| crystal | system | theory | remark | transition-state Ti–I bond length for the bond being broken [angstrom] | absolute value of the transition-state imaginary frequency, frozen slab [cm^-1] | ZPE(TS) − ZPE(reactant state) [eV] |
|---|---|---|---|---|---|---|
| TiI₄* → TiI₃* + I* on Ti-precovered, Al-terminated Al₃Ti(110) (17.9 Ti/nm²) | surface cell area 1.4 nm² | rev-vdW-DF2 | the program warned about an electronic state | 3.40 | 19 | -0.01 |